First-principles data

We ran r2SCAN+U on ZnCoGeO4 in P4122 and found that its valence-band hole effective mass within the ab plane is 2.1 m_0 and its hole effective mass along c is 16 m_0.

When Rb2GdYS4 in P-3m1, No. 164 is calculated with r2SCAN+rVV10, the density-of-states mass of conduction electrons is 1.2 m_0, the NC (300 K) is 3.3e+19 cm^-3, the E(next same-spin CB) − E(lowest CB) is 0.03 eV, the hole eff. mass is 1.2 m_0, the valence band DOS mass is 3.0 m_0 and the 300 K effective density of valence-band states NV is 1.3e+20 cm^-3.

When TlScSeS in R3m, No. 160 is calculated with r2SCAN+rVV10, the volume per atom is 24.3 Å³/atom.

When MgCuGe in I4/mmm is calculated with r²SCAN, the real part of the dielectric function at 633 nm is -4.0 and the imaginary part of the dielectric function at 633 nm is 13.

When VO(SeO3)·H2O in P-1 is calculated with r2SCAN+U+rVV10, the elastic constant C44 is 26.7 GPa, the elastic constant C55 is 23.8 GPa, the elastic constant C66 is 31.2 GPa, the elastic constant C14 is -7.6 GPa, the elastic constant C15 is 0.4 GPa and the elastic constant C16 is 6.1 GPa.

We ran r2SCAN+rVV10 on C13H12N4O4 in P21 and found that its mean Bader atomic volume of carbon is 9.6 Å3, its mean Bader atomic volume of hydrogen is 5.8 Å3, its mean Bader atomic volume of oxygen is 16.1 Å3 and its mean Bader atomic volume of nitrogen is 11.0 Å3.

We ran HSE on Sc2US4 in Cmcm and found that its computed bandgap energy is 0.00 eV.

We ran r2SCAN+rVV10 on MnTaTe4 in C2/m and found that its Mn-projected spin moment magnitude from a calculation with spin-orbit coupling is 3.92 μ_B, its Ta-projected spin moment magnitude from a calculation with spin-orbit coupling is 0.36 μ_B and its total spin moment (SOC included) is 4.09 μB per formula unit.

We ran r2SCAN+U on Ag3NiCl6 in R-3, No. 148 and found that its net magnetic moment μ is 0.10 μB/atom.

When C3H7O2N in P-1, No. 2 is calculated with r2SCAN+rVV10, the elastic constant C11 is 32.2 GPa, the elastic constant C12 is 8.3 GPa, the elastic constant C13 is -0.2 GPa, the elastic constant C22 is 26.7 GPa, the elastic constant C23 is 11.3 GPa and the elastic constant C33 is 16.3 GPa.

When ordered ScSb0.75P0.25 in Cmmm, No. 65 is calculated with HSE, the computed SOC-corrected band gap is 0.00 eV.

When Sr2NiRhIn4 in Amm2 is calculated with r²SCAN, the Vzz at the Ni nucleus is -2.12 ×10²¹ V/m², the EFG asymmetry parameter η at the Ni site is 0.88, the Ni quadrupolar coupling constant CQ (absolute value) is 8.32 MHz, the highest nuclear quadrupole resonance frequency of nickel is 4.67 MHz, the Vzz at the Rh nucleus is 5.45 ×10²¹ V/m² and the EFG asymmetry parameter η at the Rh site is 0.09.

We ran r2SCAN+rVV10 on C12H22N4O2 in Fdd2, No. 43 and found that its mh* along a is 2.4 m_0 and its hole effective mass along c is 10 m_0.

We ran r²SCAN on LaCoRhAs2 in P4/nmm, No. 129 and found that its optical absorption per unit volume of a small spherical particle in water between 400 and 700 nm is 17 μm²/μm³ and its optical absorption per unit volume of a small spherical particle in water between 700 and 1350 nm is 8.5 μm²/μm³.

When HfFeCoSn in F-43m, No. 216 is calculated with r²SCAN, the optical absorption per unit volume of a small spherical particle in water between 400 and 700 nm is 10 μm²/μm³ and the optical absorption per unit volume of a small spherical particle in water between 700 and 1350 nm is 6.3 μm²/μm³.

We ran r²SCAN on SrAm2(PO4)2 in R-3m, No. 166 and found that its minimum P–O interatomic distance is 1.53 angstrom, its minimum Am–O interatomic distance is 2.48 angstrom and its minimum Sr–O interatomic distance is 2.58 angstrom.

We ran r²SCAN on LuMn6Ge6 in P6/mmm, No. 191 and found that its CIE 1976 lightness is 76, its CIE a* is 4, its b* (CIELAB color) is 5 and its C* (CIELAB color) is 6.

When VMoSe2S2 in P-6m2, No. 187 is calculated with r2SCAN+rVV10, the N(EF) is 0.21 per eV per atom.

When Ag2Mg2AsO6 in C2/m, No. 12 is calculated with r²SCAN, the elastic constant C11 is 218 GPa, the elastic constant C12 is 62.3 GPa, the elastic constant C13 is 39.8 GPa, the elastic constant C22 is 210 GPa, the elastic constant C23 is 34.4 GPa and the elastic constant C33 is 252 GPa.

When Li3Bi2NpSe6 in C2/m, No. 12 is calculated with r²SCAN, the density-of-states mass of conduction electrons is 1.3 m_0, the NC (300 K) is 3.8e+19 cm^-3, the E(next same-spin CB) − E(lowest CB) is 0.04 eV, the hole eff. mass is 18 m_0, the valence band DOS mass is 11 m_0 and the 300 K effective density of valence-band states NV is 8.6e+20 cm^-3.

When CsAg2InBr6 in R3 is calculated with r2SCAN+rVV10, the occupation n_5p per Cs atom is 6.0, the normalized first moment of the occupied Cs 5p projected density of states about the VBM is -7.46 eV, the occupation n_4d per Ag atom is 9.9, the normalized first moment of the occupied Ag 4d projected density of states about the VBM is -2.37 eV, the occupation n_5s per In atom is 0.9 and the normalized first moment of the occupied In 5s projected density of states about the VBM is -6.43 eV.

When Cu(O2)F in Pmn21, No. 31 is calculated with r²SCAN, the mean Bader atomic volume of copper is 8.6 Å3, the mean Bader atomic volume of oxygen is 10.3 Å3 and the mean Bader atomic volume of fluorine is 11.9 Å3.

We ran r2SCAN+rVV10 on fülöppite (Pb3Sb8S15) and found that its energy spacing of the two uppermost valence bands is 0.00 eV.

When thorium monoarsenide in Pm-3m, No. 221 is calculated with r²SCAN, the net magnetic moment μ is 0.30 μB/atom.

We ran r2SCAN+U on RbMgPuBr6 in P-31c and found that its net magnetic moment μ is 0.56 μB/atom.

We ran r²SCAN on HfFe6Zn6 in Immm, No. 71 and found that its electronic density of states N(EF) with SO coupling is 0.51 per eV per atom and its cohesion energy calculated with SO coupling is 3.27 eV atom⁻¹.

When NaLa6OsI12 in R-3, No. 148 is calculated with HSE, the largest unsigned sphere-projected magnetic moment among osmium sites is 0.19 μ_B and the largest unsigned sphere-projected magnetic moment among lanthanum sites is 0.14 μ_B.

We ran r2SCAN+rVV10 on NaTeBr4 in Cccm and found that its optical absorption per unit volume of a small spherical particle in water between 400 and 700 nm is 45 μm²/μm³ and its optical absorption per unit volume of a small spherical particle in water between 700 and 1350 nm is 7.4 μm²/μm³.

We ran r²SCAN on FePt3Zn in C2/c and found that its average partial charge on iron by Bader partitioning is 0.93 e, its average partial charge on platinum by Bader partitioning is -0.53 e and its average partial charge on zinc by Bader partitioning is 0.66 e.

We ran r2SCAN+rVV10 on C21H14N2O2 in P-1, No. 2 and found that its mean Bader atomic volume of carbon is 10.5 Å3, its mean Bader atomic volume of hydrogen is 6.1 Å3, its mean Bader atomic volume of oxygen is 16.9 Å3 and its mean Bader atomic volume of nitrogen is 11.2 Å3.

We ran r²SCAN on MgThUO6 in P-31c, No. 163 and found that its occupation n_5f per U atom is 2.4, its normalized first moment of the occupied U 5f projected density of states about the VBM is -1.94 eV, its occupation n_2p per O atom is 4.7 and its normalized first moment of the occupied O 2p projected density of states about the VBM is -2.13 eV.

When AgZn2GaS4 in I-42m, No. 121 is calculated with r²SCAN, the volume per atom is 20.5 Å³/atom.